DFT results

Cs2SrMnBr6 in P-3m1
functional: r2SCAN meta-GGA
electron band mass: 1.88 m_e

Sr<sub>2</sub>MgZnN in P4/mmm
functional: r2SCAN meta-GGA
V/N: 24.0 Å^3/atom

calcium hexafluoroplumbate(IV) (CaPbF<sub>6</sub>) in Fm-3m
functional: GGA-PBEsol
static dielectric constant: 5.5

Si<sub>4</sub>GeSn<sub>3</sub> in Pmm2, biaxial ε<sub>∥</sub> = -0.8%, (010) plane
functional: r2SCAN+SOC
E<sub>strain</sub>: 1.574 meV per atom
mean in-plane stress σ<sub>∥</sub> (positive = tensile): -1.250 GPa

InAl4As2Sb3 in Cm, +2% uniaxial strain along [010], other dimensions held
functional: HSE06 hybrid DFT
average nearest-neighbor distance ⟨d<sub>NN</sub>⟩: 2.582 Å
shortest bond length from In to its first coordination sphere: 2.787 Å
longest In–neighbour distance in the first coordination sphere: 2.807 Å

Hf2ZrNbN4 in Pmmm
functional: GGA-PBEsol
remark: without LO-TO splitting
ω<sub>max</sub>(Γ): 550 cm^-1

Ga<sub>3</sub>NAs<sub>2</sub> in P3m1, at 3 GPa
functional: MS-PBEl
calculated VBM–CBM gap: 0.00 eV

BaSrZnO<sub>2</sub>Br<sub>2</sub> in Cm
functional: MACE-MPA-0 (machine-learned potential)
Voigt–Reuss–Hill shear modulus: 15.34 GPa
Young's modulus (Voigt–Reuss–Hill average): 40.05 GPa
highest Gamma-point phonon wavenumber of the calculated cell: 663.3 cm^-1
VRH Poisson's ratio: 0.305
longitudinal sound speed in the polycrystalline material: 3.413 km/s
transverse sound velocity v<sub>t</sub> of the polycrystalline aggregate: 1.806 km/s

Ba<sub>4</sub>AsCl<sub>5</sub> in Immm
functional: vdW-DF-C09
formation energy from the elements: -2.53 eV per atom

Ti<sub>2</sub>CuZn in Cmmm
functional: r2SCAN meta-GGA
average DOS within approximately ±0.4 eV of the Fermi level: 0.726 states/eV per atom
spin polarization P close to the Fermi level: -3.84 %
highest Gamma-point phonon wavenumber of the calculated cell: 259.3 cm^-1
largest single-site spin moment (m<sub>max</sub>): 0.674 μ_B

In<sub>3</sub>AlP<sub>3</sub>As in Amm2, biaxial ε<sub>∥</sub> = +2.4%, (010) plane
functional: SCAN+rVV10
E<sub>strain</sub>: 11.59 meV per atom
mean in-plane stress σ<sub>∥</sub> (positive = tensile): 3.419 GPa

BeAu2Br4 in I-42m
functional: PBEsol+D3(BJ)
remark: doubtful
orientationally averaged electronic relative permittivity ε<sub>r</sub>,∞: 5.371
static refractive index n(0) averaged over directions: 2.318

Al<sub>6</sub>AsN<sub>5</sub> in P31m
functional: PET-OMat-S+D3(BJ) (machine-learned potential)
V/N: 11.9 Å^3/atom

elemental silver (Ag), biaxial ε<sub>∥</sub> = +3%, (111) plane
functional: PET-MAD-S 1.6 (machine-learned potential)
E<sub>strain</sub>: 13.08 meV per atom
mean in-plane stress σ<sub>∥</sub> (positive = tensile): 3.640 GPa

Ba<sub>2</sub>CdBiAs in Cmc2<sub>1</sub>
functional: r2SCAN+SOC
formation energy from the elements: -1.05 eV per atom

HfNi<sub>2</sub>P<sub>2</sub> in P-3m1
functional: DFT-LDA
V/N: 13.5 Å^3/atom

Ba2SrTi3O9 in P3m1
functional: HSE06 hybrid DFT
calculated VBM–CBM gap: 3.67 eV

In<sub>2</sub>ZrF<sub>6</sub> in P-3m1, biaxial ε<sub>∥</sub> = -3.6%, (0001) plane
functional: r2SCAN+rVV10
V/N: 16.9 Å^3/atom

Na<sub>2</sub>AlI<sub>3</sub> in Immm
functional: DD-r2SCANH
calculated VBM–CBM gap: 2.99 eV

Hg<sub>3</sub>ZnSeTe<sub>3</sub> in Cm
functional: PET-OMat-S (machine-learned potential)
formation energy from the elements: -0.24 eV per atom

NaTlO<sub>2</sub> in R3m
functional: r2SCAN meta-GGA
V/N: 13.8 Å^3/atom

Pt2AgAu5 in I4/mmm, -1% uniaxial strain along [110]
functional: TM
V/N: 16.5 Å^3/atom

B<sub>7</sub>N<sub>6</sub>P in R3m
functional: DFT-LDA
calculated VBM–CBM gap: 0.00 eV

CaAl<sub>2</sub>Te<sub>4</sub> in P4/nbm, +1% biaxial (001) strain at constant perpendicular cell length
functional: WC
E<sub>strain</sub>: 1.032 meV per atom
mean in-plane stress σ<sub>∥</sub> (positive = tensile): 0.647 GPa